{"formula": "orthorhombic Nb₄Ni", "sg": "Fmmm", "xc": "r2SCAN", "formation energy [eV per atom]": -0.04}
{"formula": "monoclinic Ag₂In₈Sn₃", "sg": "C2/m", "xc": "r2SCAN", "formation energy [eV per atom]": 0.06}
{"formula": "Ni2CuZn9", "sg": "P-1", "xc": "r2SCAN", "formation energy [eV per atom]": -0.10}
{"formula": "tetragonal Mg₂Rh₅ZnAs₂", "sg": "P4/mbm", "xc": "r2SCAN", "formation energy [eV per atom]": -0.51}